1. monoclinic ZnCd3Se3Te [Pm], (010) plane strained biaxially by -1.6%: r2SCAN strain energy per atom 3.394 meV/atom, mean in-plane normal stress in the tension-positive convention -1.163 GPa
2. monoclinic RuMgGe2O6 [C2/m], lattice parameters set to MgRuPb2O6 values: MVS N(E) within ~0.2 eV of EF 0.323 states/eV per atom, spin polarization near the Fermi level 17.76 %, maximum spin magnetic moment on a single atom 1.055 μB